compound & space group & system & functional & theoretical band gap [eV] \\
\hline
HfNbZn6 & P4/mmm & - & DFT (PBEsol) & 0.00 \\
S$_{3}$Sb$_{4}$Se$_{2}$Te & P3m1 & -1.5% uniaxial strain along [1-100] & HSE06+D3 & 0.67 \\